1. zinc-blende GaAs (space group F-43m), Sn on Ga's site, charge +1, atom: As with 3 Ga at 2.47 Å and 1 Sn at 2.60 Å, 2.6 Å from the defect: PBEsol ΔSCF on r2SCAN geometries (remark: such values missed their lab check; one k-point can split like atoms by about 0.3 eV) binding-energy shift of the As 3d photoemission peak from its position in the defect-free material 0.43 eV
2. cubic BAs (space group F-43m), vacancy-H pair (Va_B–H_i), charge -2, atom: As with 3 B at 2.07 Å, 2.0 Å from the defect: PBEsol ΔSCF on r2SCAN geometries (remark: such values missed their lab check) binding-energy shift of the As 3d photoemission peak from its position in the defect-free material -2.02 eV
3. Al2O3/In0.5Ga0.5As(001) with the substrate ending in a cation plane, As atom (bonded to 2 Ga at 2.43 to 2.52 Å and 2 In at 2.64 to 2.66 Å; 4.0 Å from the defect's centre; 4.9 Å into the In0.5Ga0.5As from the interface) at an As vacancy (charge +1; 4.8 Å into the In0.5Ga0.5As from the interface) in a stack: HSE06 ΔSCF (remark: atoms' shifts narrowly missed their lab check; one small model of the interface; the alloy is an ordered stand-in) As 3d core-level shift relative to the mean binding energy inside defect-free In0.5Ga0.5As 0.42 eV